cubic diamond (C), Ar interstitial (Ar_i), zero net charge
functional: DFT (r2SCAN)
Ar self-force constant along the softest principal axis: 20.3 eV/Å²
Ar self-force constant in the principal direction of intermediate stiffness: 58.3 eV/Å²
on-site spring constant k_max of argon in the direction of greatest stiffness: 82.9 eV/Å²